DFT results

According to transition-state theory on r2SCAN+rVV10, the reaction SiHCl3(g) + H* → SiHCl2* + HCl(g) (exchange with a surface group; the two bonds swap partners) at a surface Si atom that is rebonded to a step on H-covered Si(001)-2×1 with rebonded SB steps (4.73 nm² cell) (remark: not checked against measurements) has a log10 of the rate of crossing the barrier in s⁻¹ (from the gas at 1 Torr, per free site, 400 °C) of -9.8, a log10 of the rate of crossing the barrier in s⁻¹ (from the gas at 1 Torr, per free site, 600 °C) of -6.9, a log10 of the rate of crossing the barrier in s⁻¹ (from the gas at 1 Torr, per free site, 800 °C) of -5.1, a log10 of the rate of crossing the barrier in s⁻¹ (from the gas at 1 Torr, per free site, 1000 °C) of -3.8, a log10 of the rate constant of crossing the barrier in s⁻¹ (from the adsorbed state, 400 °C) of -0.7 and a log10 of the rate constant of crossing the barrier in s⁻¹ (from the adsorbed state, 600 °C) of 2.4.